V2SSe2Te in #156 was studied in rVV10, where its DOS within ~0.2 eV of E_F equals 0.609 states/eV per atom, its spin polarisation of the electronic states near the Fermi level equals 47.76 %, its polycrystalline shear modulus in the Voigt-Reuss-Hill approximation equals 18.97 GPa, its Hill-averaged Young's modulus equals 48.85 GPa, its elastic tensor component C11 equals 91.83 GPa and its elastic tensor component C12 equals 33.53 GPa. Within DFT-PBEsol, Zn2CdSeTe2 in #3 (remark: doubtful: the gap is so narrow that the bands may be inverted) is found to have a CBM effective mass of 0.05 m_0. Within HSEsol, CuSrBaO2Se in #139 is found to have a DOS within ~0.4 eV of E_F of 0.198 states/eV per atom. Within DFT-HSE06, SnHfCd2O6 in #146 is found to have a calculated bandgap energy of 3.60 eV. SnInTlHgI4 in #8 was studied in r2SCAN+SOC (remark: doubtful), where its orientationally averaged effective hole mass (harmonic average) equals 0.373 m_0. Within MACE-MPA-0 (machine-learned potential), In2Mg2IBr3Cl2 in #69 is found to have a mean atomic volume of 29.8 A^3/atom. CuYS2 in #156 (lattice fixed to that of YCuSe2) was studied in DFT (LDA) (remark: without LO-TO splitting), where its highest Γ-point phonon frequency equals 286 1/cm. HgO in #223 (lattice fixed to that of CdO) was studied in DFT-HSE06 (remark: doubtful: the k-mesh, or the interpolation on it, may be too coarse), where its calculated min. direct gap equals 0.159 eV. FeGeN2 in #194 was studied in DFT-PBEsol, where its DOS within ~0.2 eV of E_F equals 0.415 states/eV per atom, its spin polarisation of the electronic states near the Fermi level equals -13.25 % and its maximum local spin moment equals 1.473 Bohr magnetons. Within PET-MAD-S 1.6+D3(BJ) (machine-learned potential), Sn3Pb2Si3 in P3m1 is found to have a mean atomic volume of 30.4 A^3/atom. TiMgO3 in #12 was studied in r2SCANh, where its calculated bandgap energy equals 4.93 eV. Experimentally, TiMgO3 (geikielite, R-3) has a band gap of 3.7 eV. Within DFT-PBEsol, Lu2Pd2Ge in Immm is found to have a mean atomic volume of 19.1 A^3/atom. Within GFN1-xTB (tight binding), Ga3BP4 in #115 ((001) biaxial strain, ε = +2.25%) is found to have a mean atomic volume of 20.3 A^3/atom. Mg4Te3S in #8 was studied in evGW0@r2SCAN, where its calculated bandgap energy equals 3.40 eV. Within SCAN, CuSrF4 in #140 is found to have a maximum local spin moment of 0.796 Bohr magnetons. Ti2SiC in #123 (uniaxially strained by +0.5% along [100]) was studied in DFT-HSE06 (remark: without LO-TO splitting), where its highest Γ-point phonon frequency equals 556 1/cm. Within DFT-PBEsol, ZnBaPH in #156 is found to have an orientationally averaged effective hole mass (harmonic average) of 1.250 m_0, a polycrystalline shear modulus in the Voigt-Reuss-Hill approximation of 40.76 GPa, a Hill-averaged Young's modulus of 99.11 GPa, an elastic tensor component C11 of 131.8 GPa and an elastic tensor component C12 of 35.24 GPa. Within DFT (LDA), AlGaCu2S4 in #121 is found to have a calculated bandgap energy of 0.93 eV. AgSrO2 in #12 (uniaxially strained by +1.2% along [001]) was studied in DFT-r2SCAN (remark: without LO-TO splitting), where its highest Γ-point phonon frequency equals 511 1/cm. RhCo2Y2Ge in #12 was studied in DFT-r2SCAN, where its E_f equals -0.46 eV atom⁻¹. Within DFT-r2SCAN, AlYF6 in #225 ((001) biaxial strain, ε = -1.5%) is found to have a mass density of 3.124 g cm⁻³, a mean nearest-neighbour distance of 1.832 Å, a shortest bond length from Al to its first coordination sphere of 1.779 Å, a longest center-to-vertex distance in the Al coordination polyhedron of 1.812 Å and a strain perpendicular to the (001) plane of 0.287 %. ZrBaN2 in #129 (external pressure of 12 GPa) was studied in DFT-PBEsol (remark: doubtful), where its average high-frequency dielectric constant equals 8.861 and its polarization-averaged long-wavelength refractive index equals 2.977. Within DFT-PBEsol, Zn2Au2Pd in #166 (external pressure of 6 GPa) is found to have a mean atomic volume of 14.6 A^3/atom. Within DFT (LDA), BaLuPd2P2 in P-3m1 is found to have an E_f of -1.14 eV atom⁻¹.